Computed values

Ti2Pt2InBi (I-42d) by PET-MAD-S 1.6+D3(BJ) (machine-learned potential) → ΔEf -0.7 eV per atom